{"compound": "monoclinic GeNb2O6", "space_group": "C2/c", "system": "Zr incorporated on the Nb sublattice", "method": "the study of a defect (r²SCAN, along one configuration coordinate)", "HR factor of the defect": 13.1, "RT width of the acceptor PL band [eV]": 0.59}
{"compound": "tetragonal ordered Hf0.75Ti0.25O2", "space_group": "I-42m", "system": "Sc incorporated on the Hf sublattice", "method": "the study of a defect (r²SCAN, along one configuration coordinate)", "HR factor of the defect": 36.8, "RT width of the acceptor PL band [eV]": 0.799}
{"compound": "MgCd3Te4", "space_group": "P-43m", "system": "Na on Cd's site", "method": "the study of a defect (r²SCAN+rVV10, along one configuration coordinate)", "HR factor of the defect": 15.5, "RT width of the acceptor PL band [eV]": 0.29}
{"compound": "triclinic CuAg2AsO4", "space_group": "P1", "system": "Mo incorporated on the Ag sublattice", "method": "the study of a defect (r²SCAN, along one configuration coordinate)", "HR factor of the defect": 77.5}
{"compound": "Ba3Y2O6", "space_group": "I4/mmm", "system": "N on O's site", "method": "the study of a defect (r²SCAN, along one configuration coordinate)", "HR factor of the defect": 27.4, "RT width of the acceptor PL band [eV]": 0.571}
{"compound": "keatite (silicon(IV) oxide)", "space_group": "P4_32_12", "system": "N incorporated on the O sublattice", "method": "the study of a defect (r²SCAN, along one configuration coordinate)", "HR factor of the defect": 16.8, "RT width of the acceptor PL band [eV]": 0.907}
{"compound": "orthorhombic GaScSr2O5", "system": "N incorporated on the O sublattice", "method": "the study of a defect (r²SCAN+rVV10, along one configuration coordinate)", "HR factor of the defect": 18.6, "RT width of the acceptor PL band [eV]": 0.62}
{"compound": "PdF2-type magnesium difluoride", "system": "Li incorporated on the Mg sublattice", "method": "the study of a defect (r²SCAN, along one configuration coordinate)", "HR factor of the defect": 60.8, "RT width of the acceptor PL band [eV]": 1.15}